{"formula": "amorphous Ge50Ti31Si19 oxide", "xc": "r2SCAN with HSE06's shift", "remark": "a learned potential made the glass", "computed Tauc gap [eV]": 4.70, "refractive index n at λ = 633 nm": 1.783}
{"formula": "glassy 88.7Ta2O5–11.3BaO (mol%)", "xc": "r2SCAN with HSE06's shift", "remark": "a learned potential made the glass", "computed Tauc gap [eV]": 4.65, "refractive index n at λ = 633 nm": 2.049}
{"formula": "glassy 42.9La2O3–47.1SiO2–10TiO2 (mol%)", "xc": "r2SCAN with HSE06's shift", "remark": "a learned potential made the glass", "computed Tauc gap [eV]": 4.87, "refractive index n at λ = 633 nm": 1.918}
{"formula": "glassy Ge16Sb5Te71S8", "xc": "r2SCAN with HSE06's shift", "remark": "a learned potential made the glass; this method failed a lab check: Tauc gap, between like materials", "computed Tauc gap [eV]": 0.647}
{"formula": "amorphous Si57Li23Zr20 oxide", "xc": "r2SCAN with HSE06's shift", "remark": "a learned potential made the glass", "computed Tauc gap [eV]": 5.84, "refractive index n at λ = 633 nm": 1.655}
{"formula": "glassy Si0.75Al0.25O0.341N1.023", "xc": "r2SCAN with HSE06's shift", "remark": "a learned potential made the glass", "computed Tauc gap [eV]": 4.79, "refractive index n at λ = 633 nm": 1.928}
{"formula": "glassy Si0.8Mg0.2O0.919N0.587", "xc": "r2SCAN with HSE06's shift", "remark": "a learned potential made the glass", "computed Tauc gap [eV]": 5.35, "refractive index n at λ = 633 nm": 1.741}
{"formula": "amorphous La36Hf34Mg30 oxide", "xc": "r2SCAN with HSE06's shift", "remark": "a learned potential made the glass", "computed Tauc gap [eV]": 5.43, "refractive index n at λ = 633 nm": 1.990}
{"formula": "glassy Sb31As13Se56", "xc": "r2SCAN with HSE06's shift", "remark": "a learned potential made the glass; this method failed a lab check: Tauc gap, between like materials", "computed Tauc gap [eV]": 1.26}
{"formula": "glassy 29Al2O3–55.1HfO2–15.9La2O3 (mol%)", "xc": "r2SCAN with HSE06's shift", "remark": "a learned potential made the glass", "computed Tauc gap [eV]": 5.77, "refractive index n at λ = 633 nm": 1.946}
{"formula": "glassy 28GeO2–22TiO2–50TeO2 (mol%)", "xc": "r2SCAN with HSE06's shift", "remark": "a learned potential made the glass", "computed Tauc gap [eV]": 3.71, "refractive index n at λ = 633 nm": 2.077}
{"formula": "amorphous Sn73Si14In13 oxide", "xc": "r2SCAN with HSE06's shift", "remark": "a learned potential made the glass", "computed Tauc gap [eV]": 2.52, "refractive index n at λ = 633 nm": 2.004}
{"formula": "glassy Sb41As27Te32", "xc": "r2SCAN with HSE06's shift", "remark": "a learned potential made the glass; this method failed a lab check: Tauc gap, between like materials", "computed Tauc gap [eV]": 0.396}
{"formula": "glassy 37.9La2O3–62.1BaO (mol%)", "xc": "r2SCAN with HSE06's shift", "remark": "a learned potential made the glass", "computed Tauc gap [eV]": 4.28, "refractive index n at λ = 633 nm": 1.997}
{"formula": "amorphous Si15Se85", "xc": "r2SCAN with HSE06's shift", "remark": "a learned potential made the glass; this method failed a lab check: Tauc gap, between like materials", "computed Tauc gap [eV]": 1.68}
{"formula": "amorphous Zr oxynitride with 45% N", "xc": "r2SCAN with HSE06's shift", "remark": "a learned potential made the glass", "computed Tauc gap [eV]": 3.01, "refractive index n at λ = 633 nm": 2.597}
{"formula": "glassy Ge34Te45Se21", "xc": "r2SCAN with HSE06's shift", "remark": "a learned potential made the glass; this method failed a lab check: Tauc gap, between like materials", "computed Tauc gap [eV]": 0.617}
{"formula": "glassy 42.2Ta2O5–34.4GeO2–14.1Nb2O5–9.4PbO (mol%)", "xc": "r2SCAN with HSE06's shift", "remark": "a learned potential made the glass", "computed Tauc gap [eV]": 4.48, "refractive index n at λ = 633 nm": 2.039}
{"formula": "glassy Hf0.58Zr0.3Al0.12O0.91N0.687", "xc": "r2SCAN with HSE06's shift", "remark": "a learned potential made the glass", "computed Tauc gap [eV]": 3.45, "refractive index n at λ = 633 nm": 2.426}
{"formula": "glassy 33.1La2O3–24.4Ta2O5–42.5HfO2 (mol%)", "xc": "r2SCAN with HSE06's shift", "remark": "a learned potential made the glass", "computed Tauc gap [eV]": 5.19, "refractive index n at λ = 633 nm": 2.062}
{"formula": "glassy 34.2Ta2O5–53.7TiO2–12.1SiO2 (mol%)", "xc": "r2SCAN with HSE06's shift", "remark": "a learned potential made the glass", "computed Tauc gap [eV]": 4.40, "refractive index n at λ = 633 nm": 2.108}
{"formula": "glassy Si0.91Al0.09O0.387N1.046", "xc": "r2SCAN with HSE06's shift", "remark": "a learned potential made the glass", "computed Tauc gap [eV]": 4.65, "refractive index n at λ = 633 nm": 1.912}
{"formula": "amorphous Hf93Ge7 oxide", "xc": "r2SCAN with HSE06's shift", "remark": "a learned potential made the glass", "computed Tauc gap [eV]": 5.45, "refractive index n at λ = 633 nm": 2.065}
{"formula": "glassy Si0.58Mg0.42O0.774N0.538", "xc": "r2SCAN with HSE06's shift", "remark": "a learned potential made the glass", "computed Tauc gap [eV]": 4.94, "refractive index n at λ = 633 nm": 1.782}
{"formula": "amorphous Sn59Mg15Zn14In12 oxide", "xc": "r2SCAN with HSE06's shift", "remark": "a learned potential made the glass", "computed Tauc gap [eV]": 2.39, "refractive index n at λ = 633 nm": 2.037}
{"formula": "amorphous Zr66La23Ti11 oxide", "xc": "r2SCAN with HSE06's shift", "remark": "a learned potential made the glass", "computed Tauc gap [eV]": 4.62, "refractive index n at λ = 633 nm": 2.142}
{"formula": "amorphous Al66Mg25Y9 oxide", "xc": "r2SCAN with HSE06's shift", "remark": "a learned potential made the glass", "computed Tauc gap [eV]": 5.32, "refractive index n at λ = 633 nm": 1.702}
{"formula": "glassy Hf0.92Y0.08O1.789N0.114", "xc": "r2SCAN with HSE06's shift", "remark": "a learned potential made the glass", "computed Tauc gap [eV]": 4.53, "refractive index n at λ = 633 nm": 2.154}
{"formula": "glassy As18Ge16P7Se59", "xc": "r2SCAN with HSE06's shift", "remark": "a learned potential made the glass; this method failed a lab check: Tauc gap, between like materials", "computed Tauc gap [eV]": 1.62}
{"formula": "glassy 60La2O3–40MgO (mol%)", "xc": "r2SCAN with HSE06's shift", "remark": "a learned potential made the glass", "computed Tauc gap [eV]": 4.94, "refractive index n at λ = 633 nm": 2.025}
{"formula": "glassy Al0.57Si0.43O0.703N0.675", "xc": "r2SCAN with HSE06's shift", "remark": "a learned potential made the glass", "computed Tauc gap [eV]": 4.99, "refractive index n at λ = 633 nm": 1.856}
{"formula": "glassy Si0.95Al0.05O0.522N0.969", "xc": "r2SCAN with HSE06's shift", "remark": "a learned potential made the glass", "computed Tauc gap [eV]": 5.04, "refractive index n at λ = 633 nm": 1.860}